DFT results

| Formula | Symmetry | Case | Method | Remark | Result |
|---|---|---|---|---|---|
| Ca3AsClBr2 | P4/mmm | - | TM | - | mean atomic volume 28.3 A^3/atom |
| Cd2Sn2HgTe5 | P-1 | P-1 atomic arrangement with 44% mixed pairs | PBEsol | - | theoretical density 7.603 g cm⁻³; mean distance to the closest neighbouring atom 3.010 Å; a-axis lattice constant 7.477 Å; cell length b 7.487 Å; c-axis length 11.39 Å |
| MnIrCoAl | P4/nmm | ε_[001] = +1.6%, uniaxial | PBEsol | - | computed bandgap 0.00 eV |
| RbLiCoSe2 | I-4m2 | fixed RbLiCdSe2 cell | PBEsol | - | bulk modulus B0 14 GPa |
| HfZrTiPtS8 | P2/m | - | optB88-vdW | doubtful: it includes the strain energy of another functional's geometry | E_f -1.44 eV/atom |
| Rb4AuI2Cl | P-1 | - | PBEsol+D3 | doubtful: it includes the strain energy of another functional's geometry | E_f -1.50 eV/atom |
| ordered RuSi0.5Ge0.5 | Fm-3m | - | r²SCAN+rVV10 | doubtful: it includes the strain energy of another functional's geometry | E − E(P-3m1 ordering) 13.76 meV per atom |
| Nb3CoNi2Si3 | P3m1 | fixed V3CoNi2Si3 cell | MN15-L | - | average DOS within approximately ±0.2 eV of the Fermi level 0.423 states/eV per atom |